[HSE06 with spin–orbit coupling] GaAs/In0.25Al0.25Ga0.5As0.3125P0.6875 on GaAs(001): conduction-band edge of In₀.₂₅Al₀.₂₅Ga₀.₅As₀.₃₁₂₅P₀.₆₈₇₅ above that of GaAs = 0.281 eV, valence-band edge of GaAs above that of In₀.₂₅Al₀.₂₅Ga₀.₅As₀.₃₁₂₅P₀.₆₈₇₅ = 0.408 eV, theoretical band gap Eg of GaAs = 1.30 eV, theoretical band gap Eg of In₀.₂₅Al₀.₂₅Ga₀.₅As₀.₃₁₂₅P₀.₆₈₇₅ = 1.99 eV
[HSE06 with spin–orbit coupling] Si₀.₁₈₇₅Ge₀.₈₁₂₅/Ge, coherently strained to (001)-oriented Si₀.₁₈₇₅Ge₀.₈₁₂₅: conduction-band edge of Ge above that of Si₀.₁₈₇₅Ge₀.₈₁₂₅ = -0.0233 eV, valence-band edge of Si₀.₁₈₇₅Ge₀.₈₁₂₅ above that of Ge = -0.193 eV, theoretical band gap Eg of Si₀.₁₈₇₅Ge₀.₈₁₂₅ = 0.926 eV, theoretical band gap Eg of Ge = 0.710 eV
[HSE06 with spin–orbit coupling] InP/GaAs, coherently strained to (001)-oriented In₀.₁₂₅Ga₀.₈₇₅As: conduction-band edge of GaAs above that of InP = 0.0951 eV, valence-band edge of InP above that of GaAs = -0.341 eV, theoretical band gap Eg of InP = 1.42 eV, theoretical band gap Eg of GaAs = 1.17 eV; vs experiment: the interface of InP with GaAs: conduction band offset 0.43 eV (in size)
[HSE06 with spin–orbit coupling] In₀.₁₂₅Ga₀.₈₇₅Sb/AlSb, coherently strained to (001)-oriented In₀.₁₂₅Ga₀.₈₇₅Sb: conduction-band edge of AlSb above that of In₀.₁₂₅Ga₀.₈₇₅Sb = 0.643 eV, valence-band edge of In₀.₁₂₅Ga₀.₈₇₅Sb above that of AlSb = 0.478 eV, theoretical band gap Eg of In₀.₁₂₅Ga₀.₈₇₅Sb = 0.416 eV, theoretical band gap Eg of AlSb = 1.54 eV
[HSE06 with spin–orbit coupling] Zn₀.₀₆₂₅Cd₀.₉₃₇₅Se/Cd₀.₃₁₂₅Mg₀.₆₈₇₅Se, coherently strained to (001)-oriented Zn₀.₃₇₅Cd₀.₆₂₅Se: conduction-band edge of Cd₀.₃₁₂₅Mg₀.₆₈₇₅Se above that of Zn₀.₀₆₂₅Cd₀.₉₃₇₅Se = 0.773 eV, valence-band edge of Zn₀.₀₆₂₅Cd₀.₉₃₇₅Se above that of Cd₀.₃₁₂₅Mg₀.₆₈₇₅Se = 0.552 eV, theoretical band gap Eg of Zn₀.₀₆₂₅Cd₀.₉₃₇₅Se = 1.38 eV, theoretical band gap Eg of Cd₀.₃₁₂₅Mg₀.₆₈₇₅Se = 2.70 eV
[HSE06 with spin–orbit coupling] GaAs/AlAs, coherently strained to (001)-oriented GaAs₀.₅₆₂₅P₀.₄₃₇₅: conduction-band edge of AlAs above that of GaAs = -0.182 eV, valence-band edge of GaAs above that of AlAs = 0.609 eV, theoretical band gap Eg of GaAs = 1.40 eV, theoretical band gap Eg of AlAs = 1.82 eV; vs experiment: the interface of AlAs with GaAs: valence band offset 0.55 eV (GaAs's edge is the higher, approximate, (001) superlattice, photoluminescence); the interface of GaAs with AlAs: conduction band offset 0.29 eV (AlAs's edge is the higher, 300 K)
[HSE06 with spin–orbit coupling] GaP/AlAs₀.₀₆₂₅P₀.₉₃₇₅, coherently strained to (001)-oriented GaP: conduction-band edge of AlAs₀.₀₆₂₅P₀.₉₃₇₅ above that of GaP = -0.613 eV, valence-band edge of GaP above that of AlAs₀.₀₆₂₅P₀.₉₃₇₅ = 0.530 eV, theoretical band gap Eg of GaP = 2.22 eV, theoretical band gap Eg of AlAs₀.₀₆₂₅P₀.₉₃₇₅ = 2.14 eV
[HSE06 with spin–orbit coupling] Si₀.₁₂₅Ge₀.₈₇₅/In₀.₀₆₂₅Al₀.₀₆₂₅Ga₀.₈₇₅As, coherently strained to (110)-oriented GaAs (remark: this method failed a lab check: barrier for electrons): conduction-band edge of In₀.₀₆₂₅Al₀.₀₆₂₅Ga₀.₈₇₅As above that of Si₀.₁₂₅Ge₀.₈₇₅ = -0.000649 eV
[HSE06 with spin–orbit coupling] In₀.₃₇₅Al₀.₆₂₅As/Al₀.₂₅Ga₀.₇₅As₀.₂₅Sb₀.₇₅, coherently strained to (001)-oriented InP: conduction-band edge of Al₀.₂₅Ga₀.₇₅As₀.₂₅Sb₀.₇₅ above that of In₀.₃₇₅Al₀.₆₂₅As = 0.236 eV, valence-band edge of In₀.₃₇₅Al₀.₆₂₅As above that of Al₀.₂₅Ga₀.₇₅As₀.₂₅Sb₀.₇₅ = -0.848 eV, theoretical band gap Eg of In₀.₃₇₅Al₀.₆₂₅As = 1.61 eV, theoretical band gap Eg of Al₀.₂₅Ga₀.₇₅As₀.₂₅Sb₀.₇₅ = 0.999 eV
[a dielectric-dependent hybrid with spin–orbit coupling] β-Al0.25Ga1.75O3/β-Al0.75In0.5Ga0.75O3 on β-Ga2O3(−201): conduction-band edge of β-Al₀.₇₅In₀.₅Ga₀.₇₅O₃ above that of β-Al₀.₂₅Ga₁.₇₅O₃ = 0.0440 eV, theoretical band gap Eg of β-Al₀.₂₅Ga₁.₇₅O₃ = 5.25 eV, theoretical band gap Eg of β-Al₀.₇₅In₀.₅Ga₀.₇₅O₃ = 4.97 eV
[HSE06 with spin–orbit coupling] GaAs₀.₅Sb₀.₅/Al₀.₃₁₂₅Ga₀.₆₈₇₅As₀.₇₅Sb₀.₂₅, coherently strained to (001)-oriented In₀.₅₆₂₅Ga₀.₄₃₇₅As: conduction-band edge of Al₀.₃₁₂₅Ga₀.₆₈₇₅As₀.₇₅Sb₀.₂₅ above that of GaAs₀.₅Sb₀.₅ = 0.0714 eV, valence-band edge of GaAs₀.₅Sb₀.₅ above that of Al₀.₃₁₂₅Ga₀.₆₈₇₅As₀.₇₅Sb₀.₂₅ = 0.224 eV, theoretical band gap Eg of GaAs₀.₅Sb₀.₅ = 0.719 eV, theoretical band gap Eg of Al₀.₃₁₂₅Ga₀.₆₈₇₅As₀.₇₅Sb₀.₂₅ = 1.01 eV
[HSE06 with spin–orbit coupling] GaAs₀.₅₆₂₅P₀.₁₈₇₅Sb₀.₂₅/Ge, coherently strained to (110)-oriented Ge (remark: this method failed a lab check: barrier for electrons): conduction-band edge of Ge above that of GaAs₀.₅₆₂₅P₀.₁₈₇₅Sb₀.₂₅ = -0.122 eV
[HSE06 with spin–orbit coupling] Ge/In₀.₂₅Ga₀.₇₅P, coherently strained to (110)-oriented GaAs (remark: this method failed a lab check: barrier for electrons): conduction-band edge of In₀.₂₅Ga₀.₇₅P above that of Ge = 0.233 eV
[HSE06 with spin–orbit coupling] AlAs/In0.8125Al0.0625Ga0.125P on GaAs(001): conduction-band edge of In₀.₈₁₂₅Al₀.₀₆₂₅Ga₀.₁₂₅P above that of AlAs = -0.179 eV, valence-band edge of AlAs above that of In₀.₈₁₂₅Al₀.₀₆₂₅Ga₀.₁₂₅P = -0.139 eV, theoretical band gap Eg of AlAs = 1.97 eV, theoretical band gap Eg of In₀.₈₁₂₅Al₀.₀₆₂₅Ga₀.₁₂₅P = 1.65 eV
[HSE06 with spin–orbit coupling] In0.75Ga0.25P0.875Sb0.125/In0.8125Al0.1875P on InP(001): conduction-band edge of In₀.₈₁₂₅Al₀.₁₈₇₅P above that of In₀.₇₅Ga₀.₂₅P₀.₈₇₅Sb₀.₁₂₅ = 0.246 eV, valence-band edge of In₀.₇₅Ga₀.₂₅P₀.₈₇₅Sb₀.₁₂₅ above that of In₀.₈₁₂₅Al₀.₁₈₇₅P = 0.371 eV, theoretical band gap Eg of In₀.₇₅Ga₀.₂₅P₀.₈₇₅Sb₀.₁₂₅ = 1.06 eV, theoretical band gap Eg of In₀.₈₁₂₅Al₀.₁₈₇₅P = 1.68 eV
[HSE06 with spin–orbit coupling] In₀.₅Al₀.₁₂₅Ga₀.₃₇₅As₀.₆₈₇₅P₀.₃₁₂₅/In₀.₈₇₅Ga₀.₁₂₅P, coherently strained to (001)-oriented GaAs: conduction-band edge of In₀.₈₇₅Ga₀.₁₂₅P above that of In₀.₅Al₀.₁₂₅Ga₀.₃₇₅As₀.₆₈₇₅P₀.₃₁₂₅ = -0.0311 eV, valence-band edge of In₀.₅Al₀.₁₂₅Ga₀.₃₇₅As₀.₆₈₇₅P₀.₃₁₂₅ above that of In₀.₈₇₅Ga₀.₁₂₅P = 0.311 eV, theoretical band gap Eg of In₀.₅Al₀.₁₂₅Ga₀.₃₇₅As₀.₆₈₇₅P₀.₃₁₂₅ = 1.21 eV, theoretical band gap Eg of In₀.₈₇₅Ga₀.₁₂₅P = 1.49 eV